First-principles data

the asymmetric 57° grain boundary (6 -1 -5 -9)/(-2 5 -3 -11) in hcp Ru by r2SCAN meta-GGA → area-normalized excess volume 0.29 Å, nearest-neighbour Ru–Ru spacing (minimum) 2.35 Å